Simulation summary

[ωB97X-D3(BJ)] reactant-side complex (gas-phase ligand exchange, ScBr3 + Ga(CH3)3 → Sc(CH3)Br2 + Ga(CH3)2Br), spin-zero state: distance between the Ga and Br atoms that become bonded in the reaction = 5.42 Å, Ga-Br Mayer bond order (bond formed by the reaction) = 0.00